First-principles data

compound; system; theory; remark; core-level Si 2p3/2 binding energy (from the vacuum level of the adsorbate-free surface, calibrated to one measured line) [eV]; core-level Si 2p3/2 binding-energy shift (relative to the substrate's own line) [eV]
clean Si(100)-p(2×2) surface with asymmetric dimers; "surface Si atom (bonded to 3 Si, and to Cl of the adsorbate; 0.3 Å below the adsorbate-free surface's top heavy atom; one of 4 alike) beside reacted SnCl4 (split into Cl2Sn (on Si) and 2 × Cl (on Si)), at a coverage of 0.85/nm²"; PBEsol ΔSCF on r2SCAN+rVV10 geometries; "its lab check passed, but had no case like this; other products may be lower"; 105.13; 0.79
hydroxylated α-cristobalite SiO2(101) (single silanols, 4.9 OH/nm²); "surface Si atom (bonded to 3 O, and to F of the adsorbate; 1.4 Å below the adsorbate-free surface's top heavy atom) beside reacted F2 (split into F (on Si) and FHO (with OH from the slab, with no bond to the surface)), at a coverage of 0.61/nm²"; PBEsol ΔSCF on r2SCAN+rVV10 geometries; "its lab check passed, but had no case like this; other products may be lower"; 108.81; 0.41